DFT results

We ran vdW-DF-cx on LuCu2Li (Fm-3m) and found that its theoretical bandgap is 0.0 eV.

We ran PBE+rVV10L on Si3C2Ge (Cmc21) and found that its theoretical bandgap is 0.0 eV.

We ran r2SCAN on NaLiS2 (P63/mmc) and found that its theoretical bandgap is 1.7 eV.

In the lab, GeO2 (P3221) shows a band gap of 6.6 eV (hexagonal, quartz type). When α-quartz germanium dioxide is calculated with PBE, the theoretical bandgap is 3.1 eV.